With r2SCAN+rVV10, we obtain for the reaction Hf-O + HCl → Hf-Cl + H-O of one molecule with one Hf-O bond in non-crystalline Hf$_2$Si$_2$O$_5$N$_2$ (at one 2.04 Å bond picked for a low transition state, with the attacked Hf bonded to 2 N and 3 O, and the leaving O to 3 Hf at angles of 100° and 143° to the bond, in the product) (remark: a learned potential made the glass; the molecule splits at another bond first; the attacked bond doesn't fully break) a distance from the attacked Hf to the leaving O of 2.24 Å, a distance from the attacked Hf to the molecule's Cl of 2.53 Å, a distance from the molecule's Cl to the transferred H of 2.42 Å and a distance from the leaving O to the transferred H of 0.98 Å.